HSE06 run on Rh-Sn compound RhSn₂ (Fm-3m), (111) surface plane, 10.9 Å film finished: density of states within about 0.2 eV of the Fermi energy = 0.463 states/eV per atom